Computed values

Formula  Space group  Theory  net magnetic moment μ [Bohr magnetons per atom]
As4Se4  P21/c  HSE06+D3  0.0
H5 I1 O6  P2_1/c, no. 14  r2SCAN+rVV10  0.0
C2 N1 Ti3  P-3m1, no. 164  DFT (r2SCAN)  0.0
B2 Ir7 Y3  R-3m, no. 166  DFT (r2SCAN)  0.0
Cu1 Ru6 Ta5  Immm, no. 71  DFT (r2SCAN)  0.0
O10 Sn3 Ti2  P2_1, no. 4  hybrid DFT (HSE06)  0.0
Lu1 O6 Os1 Sr2  P2_1/c, no. 14  DFT (r2SCAN)  0.0
MgMnGe  P-62m  DFT (r2SCAN)  0.0